Calculations on Ru2HfSc (space group P4/mmm, tetragonal) with PBE yield a formation enthalpy of -0.7 eV per atom. Calculations on MoWSe4 (space group Pmmn, orthorhombic) with PBE (remark: doubtful: it includes the strain energy of another functional's geometry) yield a formation enthalpy of -0.6 eV per atom. With optB88-vdW, we obtain for SnWTe3Se (space group C2/m, monoclinic) a formation enthalpy of -0.1 eV per atom. Calculations on a 2D form of PtSnNbSe4S2 with SCAN (remark: doubtful: it includes the strain energy of another functional's geometry) yield a formation enthalpy of -0.5 eV per atom. With PBE, we obtain for monoclinic Ga2O3 a formation enthalpy of -1.8 eV per atom. When Ga2O3 (C2/m) is measured, the formation enthalpy is -1089.1 kJ/mol (β, monoclinic). Calculations on TiHf2C3 (space group P-3m1, trigonal) with r2SCAN yield a formation enthalpy of -1.1 eV per atom. Calculations on zircon-type YAsO4 with rSCAN (remark: doubtful: it includes the strain energy of another functional's geometry) yield a formation enthalpy of -2.6 eV per atom. Calculations on NiRu3 (space group Cmc2_1, orthorhombic) with MACE-MPA-0 (machine-learned potential) yield a formation enthalpy of 0.1 eV per atom. Calculations on α-PbO2-type TiO2 with PBE yield a formation enthalpy of -3.0 eV per atom. Experiment gives TiO2 (tetragonal (β)) a formation enthalpy of -938 kJ/mol (298 K). Calculations on PbIn3Pd12 (space group Im-3m, cubic) with MACE-MPA-0 (machine-learned potential) yield a formation enthalpy of -0.4 eV per atom. With PBE, we obtain for TiZrNbHfO8 (space group I-4, tetragonal) a formation enthalpy of -3.1 eV per atom. With vdW-DF-C09, we obtain for a sheet of Zr3TiSe8 (space group Pmm2) (1 layer) (remark: doubtful: it includes the strain energy of another functional's geometry) a formation enthalpy of -1.2 eV per atom. Calculations on AlInS3 (space group Cc, monoclinic) with PET-OMAD-S (machine-learned potential) yield a formation enthalpy of -0.8 eV per atom. With PBE, we obtain for IrRu (space group R-3m, rhombohedral) (remark: doubtful: it includes the strain energy of another functional's geometry) a formation enthalpy of 0.0 eV per atom. Calculations on a 2D form of Si4SeS7 with PBEsol (remark: doubtful: it includes the strain energy of another functional's geometry) yield a formation enthalpy of -0.6 eV per atom. With AM05, we obtain for Ta2Ti2ZrN5 (space group Immm, orthorhombic) a formation enthalpy of -1.7 eV per atom. With MACE-MPA-0 (machine-learned potential), we obtain for ZnCdMgO3 (space group Cm, monoclinic) a formation enthalpy of -1.8 eV per atom. With LDA, we obtain for Hf2ZrS5Te (space group Cm) (remark: doubtful: it includes the strain energy of another functional's geometry) a formation enthalpy of -1.6 eV per atom. With r2SCAN+rVV10, we obtain for NiPtSi2 (space group Pmn2_1, orthorhombic) (remark: doubtful: it includes the strain energy of another functional's geometry) a formation enthalpy of -0.6 eV per atom. Calculations on VTiO4 (space group I-4m2, tetragonal) with PBEsol (remark: doubtful: it includes the strain energy of another functional's geometry) yield a formation enthalpy of -2.8 eV per atom. Calculations on ZnCd3Te3Se (space group Amm2, orthorhombic) with PBEsol yield a formation enthalpy of -0.4 eV per atom. With r2SCAN+SOC, we obtain for In2Te2S (space group Cm) (remark: doubtful: it includes the strain energy of another functional's geometry) a formation enthalpy of -0.5 eV per atom. Calculations on Al2ScYN4 (space group Cmmm, orthorhombic) with PET-OMat-S (machine-learned potential) yield a formation enthalpy of -1.2 eV per atom. With SevenNet-l3i5 (machine-learned potential), we obtain for GaIn4PAs4 (space group R3m, rhombohedral) a formation enthalpy of -0.2 eV per atom.